* Ca6Ti3Ta5N14 (space group P-3m1): r2SCAN, for the best-conducting or the mean polarisation ħω_p of the lowest plasmon (most conductive polarisation or polarisation average) 1.71 eV
* monoclinic Si2TeS (space group Cc, no. 9): r2SCAN+rVV10 B_0 27 GPa
* C14 PrOs2: r2SCAN formation enthalpy -0.06 eV per atom
* monoclinic Na2In2Bi2Sb5As (space group P21/m, no. 11), temperature: 600, bands: hse06, carriers: electrons, doping: 19: AMSET without the carriers' screening of phonons (r2SCAN's bands fitted to HSE06's, with spin-orbit coupling) AMSET thermopower at n = 10¹⁹ cm⁻³ and T = 600 K -387 μV K⁻¹